First-principles data

Q: What does SevenNet-0 (machine-learned potential) give for Zr_i^0 in tetragonal HZO (HfZrO4) (#88) (24-atom cell, from the pure elements)?
A: The energy of formation is 4.31 eV.

Q: What does PET-OMAD-S (machine-learned potential) give for a neutral Ag-on-Cd antisite in AgCd (Pm-3m) (32-atom cell, Ag-rich)?
A: The energy of formation is 0.04 eV.

Q: What does PBEsol give for Va_Ge^0 (site 3 of 5) in trigonal Ge5Sn (#156) (24-atom cell, Sn-rich)?
A: The energy of formation is 2.23 eV.

Q: What does optB88-vdW give for Va_S^0 (site 1 of 2) in trigonal Pt3S2Se4 (#156) (36-atom cell, from the pure elements) (remark: doubtful: it includes the strain energy of another functional's geometry)?
A: The energy of formation is 1.91 eV.